crystal & space group & case & theory & remark & result \\
\hline
SrLaPd2As2 & P-3m1 & (11-20)-oriented surface, film 6.5 angstroms in thickness & r2SCAN & - & average distance from each atom to its closest neighbor 2.683 Å; distance between the top and bottom atomic planes of the slab 4.529 Å; shortest interatomic distance d_min 2.453 Å \\
NbMnCoGa & - & film with its surfaces parallel to the (110) planes, thickness ≈ 10 Å, Fe substituted for the outermost Co & PBEsol & - & E_vac − EF 4.59 eV \\
Si3C2Sn & P3m1 & P substituting for C (site 2 of 4), 1 in 12 & r2SCAN & - & lattice parameter a 3.536 Å; lattice constant c 17.51 Å; average distance from the impurity site to the 4 nearest atoms 2.462 Å; relative change in mean atomic volume 3.505 % \\
Cd3ZnHg2O6 & C2/m & - & TM & doubtful & hole effective mass (harmonic mean over directions) 1.096 mₑ \\
Ta6MnAl6 & R-3m & W incorporated on the Ta sublattice (14-fold site), 1/24 substitution & PBEsol+DMFT & not the ground state & largest persistent d-electron local moment in the paramagnet 2.451 μB; instantaneous d-shell moment (maximum over sites) 2.858 μB \\
lead hexafluorozirconate & Cmme & (110)-oriented surface, film 15.6 angstroms in thickness & r2SCAN+rVV10 & - & electron affinity χ 2.92 eV \\
CsScS2 & R3m & Sb incorporated on the S sublattice (site 2 of 2), 1/14 substitution & r2SCAN+rVV10 & - & substitutional energy 4.18 eV \\
MgAg2GeO4 & I-4 & (100)-oriented surface, film 10.0 angstroms in thickness & HSE06 & - & electron affinity χ 4.92 eV \\
Nb4VSn2 & R-3m & - & PBEsol & - & incompressibility 157 GPa \\
Zr3Ge2 & P4/mbm & Nb incorporated on the Zr sublattice (4-fold site), 1/18 substitution & HSE06 & - & average DOS within approximately ±0.4 eV of the Fermi level 0.546 states/eV per atom \\
BaBiCuS3 & Cmcm & - & PBEsol & - & formation enthalpy -0.98 eV per atom \\
ordered Cd0.5Hg0.5Te & - & atomically thin sheet & vdW-DF2 & - & ionization potential 5.78 eV \\